Computed values

With r2SCAN+rVV10, we obtain for monoclinic (P21/c) HfO2 with Ce on 6.25% of the cation sites (clamped to the polar phase's (111) plane at -2% biaxial strain, in its own lowest orientation, one quasi-random Hf30Ce2O64 cell) (remark: the monoclinic phase is strongly distorted) an average Born effective charge of Ce of 5.39 e, an average Born effective charge of Hf of 5.20 e and an average Born effective charge of O of -2.61 e.
With r2SCAN+rVV10, we obtain for monoclinic (P21/c) ZrO2 with Ce on 6.25% of the cation sites, with the dopants filling adjacent cation planes in turn, normal to the polar phase's b axis (stress-free, Zr30Ce2O64 cell) an average Born effective charge of Ce of 5.51 e, an average Born effective charge of Zr of 5.34 e and an average Born effective charge of O of -2.67 e.
With r2SCAN+rVV10, we obtain for Hf₀.₅Zr₀.₅O₂ in the tetragonal P42/nmc phase with 12.5% cerium substitution on the cation sublattice (Hf₁₄Zr₁₄Ce₄O₆₄ SQS supercell, one configuration, matched to the polar phase's (111) plane at -2% biaxial strain, own lowest-energy orientation) (remark: the tetragonal cell is distorted, and is tetragonal only on average) an average Born effective charge of Ce of 5.41 e, an average Born effective charge of Hf of 5.30 e, an average Born effective charge of Zr of 5.43 e and an average Born effective charge of O of -2.69 e.
With r2SCAN+rVV10, we obtain for Hf₀.₅Zr₀.₅O₂ in the tetragonal P42/nmc phase with 6.25% cerium substitution on the cation sublattice (Hf₁₅Zr₁₅Ce₂O₆₄ SQS supercell, one configuration, matched to the polar phase's (001) plane at -2% biaxial strain, own lowest-energy orientation) an average Born effective charge of Ce of 5.39 e, an average Born effective charge of Hf of 5.37 e, an average Born effective charge of Zr of 5.47 e and an average Born effective charge of O of -2.71 e.